First-principles data

| crystal | space group | functional | result |
|---|---|---|---|
| tetragonal Pt6GaSn | P4/mmm, no. 123 | r2SCAN meta-GGA | calculated band gap with SOC 0.00 eV |
| monoclinic KGaMo2O8 | C2/c, no. 15 | r²SCAN shifted to the HSE06 gap | refractive index extrapolated to infinite wavelength 1.85; ε_∞ 3.44; refractive index at 589 nm 1.89; birefringence in the long-wavelength limit 0.038; optical birefringence at 589 nm 0.039; V_d 31 |